crystal	symmetry	method	result	experimental value
LiBaBi	P-62m, hexagonal	r2SCAN meta-GGA	ΔEf -0.98 eV per atom	-
CsCrI3	Pbcn	r2SCAN+rVV10	ΔEf -1.09 eV per atom	-
Cs3NiO2(O2)2	P-1, triclinic	r2SCAN+U	maximum magnetic moment on an individual atom 0.78 Bohr magnetons; volume magnetization μ0M 0.05 T; ferromagnetic stabilization energy relative to the lowest competing magnetic order -2 meV per magnetic atom	-
Rh5Ga2Ge	Pbam, orthorhombic	r2SCAN meta-GGA	calculated band gap Eg 0.00 eV	-
Nb9Rh	P4/m	DFT (PBE)	ΔEf -0.12 eV per atom	-
Ruddlesden–Popper KEuTiO4	P4/nmm, tetragonal	r2SCAN meta-GGA	volumetric mass density 5.27 g/cm^3; atomisation energy per atom 5.74 eV per atom	-
KC4N3	R-3c	r2SCAN meta-GGA	magnetic moment per atom 0.00 μB/atom	-
EuNiIn2	Cmcm, orthorhombic	r2SCAN meta-GGA	bulk elastic modulus 60 GPa	-
NaLiSnS3	Cc	r2SCAN meta-GGA	volumetric mass density 2.82 g/cm^3; signed distance to the hull of all other phases (positive above) 33 meV/atom; atomisation energy per atom 3.47 eV per atom	-
SrGe(BO3)2	R-3	r2SCAN meta-GGA	magnetic moment per atom 0.00 μB/atom	-
PbHgF4	I41/amd, tetragonal	r2SCAN meta-GGA	ΔEf -2.09 eV per atom	-
ilmenite-type cobalt titanate	-	r2SCAN+U	volumetric mass density 4.96 g/cm^3; signed distance to the hull of all other phases (positive above) -1 meV/atom	density 4.986 g/cm³ (X-ray)